Compound	Symmetry	Case	Method	Remark	Result	experimental value
Ni₃AuInBi	P3m1	cadmium replacing indium (Cd_In), 1 in every 6 substituted	DFT-r2SCAN	-	unit-cell edge length a 4.447 Å; length of lattice vector c 5.447 Å; average nearest-neighbor distance at the 11-coordinate dopant site 2.845 Å; relative change in volume per atom -0.100 %	-
MnCu₆Ga	Amm2	gold replacing copper (Au_Cu) (site 2 of 4), 1 in every 24 substituted	DFT-r2SCAN	-	mean density of states in a window of roughly ±0.4 eV centred on E_F 0.333 states/eV per atom; cell spin magnetic moment 0.086 μ_B; highest spin magnetic moment among all atomic sites 4.067 μ_B	-
Mg₆AgAl	I4/mmm	(100) surface plane, film thickness 8.9 Å	DFT-HSE06	-	electron work function 3.76 eV	-
SrCaAuSi3	Fmmm	Pt substituting for Au, 1 in 4	DFT-HSE06	-	mean density of states in a window of roughly ±0.4 eV centred on E_F 0.198 states/eV per atom	-
CsMgI₃	P6₃/mmc	tellurium replacing iodine (Te_I), 1 in every 18 substituted	DFT-HSE06	-	theoretical largest energy gap near the Fermi level 2.402 eV; theoretical gap between the highest occupied and lowest unoccupied levels 1.427 eV; cell spin magnetic moment 1 μ_B; highest spin magnetic moment among all atomic sites 0.564 μ_B	undoped CsMgI3 (CsNiCl3 type, P63/mmc): band gap = 4.8 eV (approximate value)
Rh₃Sn	Pm-3m	(111) surface plane, film thickness 11.3 Å	DFT-PBEsol	-	electron work function 4.78 eV	-
Sc₄Ta₃NbO₁₆	C2	-	DFT-PBEsol	-	strong optical absorption onset E_onset at 10 μm⁻¹ 3.965 eV; optical reflectance for 589 nm light 18.02 %; refractive index n (λ = 589 nm) 2.476; optical extinction coefficient at a wavelength of 589 nm 0.000; refractive index n (λ = 193 nm) 1.954; optical extinction coefficient at a wavelength of 193 nm 1.681	-
VMo2TaS8	P-6m2	neutral Ta-on-Mo antisite, 36-atom cell	rVV10	-	mean density of states in a window of roughly ±0.4 eV centred on E_F 0.392 states/eV per atom; spin polarisation near the Fermi level -12.92 %; cell spin magnetic moment 2.681 μ_B; highest spin magnetic moment among all atomic sites 0.822 μ_B	-
CsCrTe₂	C2/m	-	PBEsol+DMFT	-	theoretical electronic band gap 0.61 eV	-
BiSbSeTe₂	-	phosphorus replacing antimony (P_Sb) in a sheet, 1 in every 7 substituted	DFT-PBEsol	doubtful	E_vac − E_CBM 4.47 eV	-
HfTaS₂Te₂	P3m1	neutral native tantalum interstitial (Taᵢ), 24-atom host supercell	r2SCAN+D3(BJ)	-	maximum host-atom displacement 0.414 Å	-
Mo₂V₂S₅Se₃	Pm	neutral selenium-on-molybdenum antisite (Se_Mo) (next to 6 S), 24-atom host supercell	r2SCAN+D3(BJ)	-	mean density of states in a window of roughly ±0.4 eV centred on E_F 0.442 states/eV per atom	-
Mg2PtPd	Cmmm	neutral Pt vacancy, 32-atom cell	TASK	-	mean density of states in a window of roughly ±0.4 eV centred on E_F 0.235 states/eV per atom	-
In₄AlN₃P₂	R3m	carbon replacing nitrogen (C_N) (next to 4 In), 11.1% C substitution	DFT-r2SCAN	-	unit-cell edge length a 3.660 Å; length of lattice vector c 46.94 Å; average nearest-neighbor distance at the 4-coordinate dopant site 2.184 Å; relative change in volume per atom 0.344 %	-
YRh₃P	I4mm	(100) surface plane, film thickness 5.9 Å	SG4	-	mean density of states in a window of roughly ±0.2 eV centred on E_F 0.666 states/eV per atom	-
Zr₂Se₃Te	-	neutral vacant zirconium site (Va_Zr) (next to 4 Se and 2 Te) in a sheet, 24-atom cell, μ_i = μ_i(pure element)	DFT-PBEsol	-	energy of formation 5.16 eV	-
anti-ReO3 Cu₃N	-	molybdenum replacing copper (Mo_Cu), 1 in every 24 substituted	WC	doubtful: the moment doesn't fit the electron count, so bands are partly filled on this k-mesh	theoretical gap between the highest occupied and lowest unoccupied levels 0.000 eV	-
SrHfB₂C₂	P-3m1	(11-20) surface plane, film thickness 7.4 Å	DFT-r2SCAN	-	surface energy σ 1.02 J m⁻²	-
Y₃ZrAs₄	Cmmm	bismuth replacing arsenic (Bi_As) (next to 4 Y and 2 Zr), 1 in every 16 substituted	DFT-HSE06	-	mean density of states in a window of roughly ±0.4 eV centred on E_F 0.218 states/eV per atom	-
Ba₂ScO₄	I4/mmm	(001) surface plane, film thickness 19.8 Å	AM05	-	electron work function 3.56 eV	-
Cu3V2O8	P21/c	-	PBEsol0	not the ground state	theoretical gap between the highest occupied and lowest unoccupied levels 3.219 eV; highest spin magnetic moment among all atomic sites 0.735 μ_B	-
Ti₂Ru₅Al₃	P-1	-	DFT-r2SCAN	-	unit-cell edge length a 3.040 Å; b-axis lattice constant 6.717 Å; length of lattice vector c 6.723 Å	-
TiMoSe₄	Cm	two-dimensional crystal, 1L nanosheet	vdW-DF3-opt2	-	theoretical electronic band gap 0.00 eV	-
Mg₈S₆TeSe	I-42m	-	DFT-HSE06	-	strong optical absorption onset E_onset at 10 μm⁻¹ 4.958 eV; optical reflectance for 589 nm light 12.27 %; refractive index n (λ = 589 nm) 2.078; optical extinction coefficient at a wavelength of 589 nm 0.000; refractive index n (λ = 193 nm) 2.871; optical extinction coefficient at a wavelength of 193 nm 1.309	-